Calculated properties

Calculations on rhombohedral Ba7Gd3Y3PtTe12 in R3 with r²SCAN yield an atomic volume of 38 Å³ per atom.

Calculations on NaCaCd2GeBi in P21/m with r²SCAN yield an E_f of -0.4 eV atom⁻¹.

Calculations on monoclinic SrFe2SiO5 in Cc with r2SCAN+U (remark: the magnetic order is undecided) yield a magnetic moment per atom of 0.0 μB/atom.

With HSE, we obtain for tetragonal Mg2RuO4 in P4122 a computed minimum direct band gap of 1.14 eV.

With r²SCAN, we obtain for Mg3VO4 in Cmmm a magnetic moment per atom of 0.0 μB/atom.

Calculations on cubic CaZn11 in Pm-3m with r²SCAN yield an atomic volume of 16 Å³ per atom.

Measurements on MoO3 (molybdite, Pnma) find a formation enthalpy of -745.2 kJ/mol (298 K). With r2SCAN+rVV10, we obtain for MoO3 in P2/c (no spin) an E_f of -2.1 eV atom⁻¹.

With r2SCAN+rVV10, we obtain for monoclinic Tl4SnS3 in Cc a magnetic moment per atom of 0.0 μB/atom.

Calculations on cubic Cr3As in Pm-3n with r²SCAN yield an atomic volume of 13 Å³ per atom.

Calculations on tetragonal Fe8GaGe in P4/m with r²SCAN yield a magnetic moment per atom of 2.1 μB/atom.

Experiment gives CuFe2O4 (phase not stated) a formation enthalpy of -230.69 kcal/mol, or -1.4291 eV/atom (single crystal, 298 K). Calculations on CuFe2O4 in P4122 with r2SCAN+U yield an E_f of -1.4 eV atom⁻¹.

Calculations on the (101) surface of SrZrO3 in Imma with r²SCAN yield a specific surface energy of 1.2 J/m².

With r²SCAN, we obtain for monoclinic In7Si in P21/m an atomic volume of 26 Å³ per atom.

With PBEsol+DMFT at 600 K with a fixed double counting, paramagnetic, we obtain for tetragonal ScFe in I4/mcm (double counting: fixed, bands: pbesol, kelvin: 600) a charge gap of the paramagnetic DMFT solution of 0.0 eV, a DMFT quasiparticle mass enhancement m*/mb of 2.00, an electronic specific heat coefficient γ per formula unit from dynamical mean-field theory of 14.4 mJ/(mol K²), a largest screened local moment along one axis from paramagnetic DMFT of 1.56 μ_B and a max. local √⟨m_z²⟩ (DMFT) of 2.26 μ_B.

With r²SCAN, we obtain for hexagonal Pb2PoS in P63/mmc a bulk modulus of 46 GPa.

With r²SCAN, we obtain for tetragonal PrThCo2C2 in P-4m2 (remark: 4f moments left out) a largest local moment of 1.14 μ_B, a net magnetization of 0.00 T, an absolute value of the spin polarization at EF of 0.00 % and an energetic preference for ferromagnetism over the lowest-lying alternative ordering of -85.6 meV per magnetic atom.